{"formula": "monoclinic Cl6 Fr1 H1", "sg": "C2/m, #12", "xc": "r²SCAN+rVV10", "electron affinity of the monolayer [eV]": 4.32, "monolayer thickness t (top to bottom atomic plane) [Å]": 7.06, "interlayer spacing in the crystal [Å]": 7.95, "shortest distance between atoms in adjacent layers [Å]": 3.06}